{"compound": "gaseous Hf(OiPr)⁺", "system": "singlet, cation of: isopropoxohafnium", "method": "ωB97M-V//ωB97X-D3(BJ)", "S–T gap E_triplet − E_singlet (without ZPVE) [eV]": 0.67}